DFT results

IrRuCo2 (space group P4/mmm, No. 123) | PBE | volume 12 Å³/atom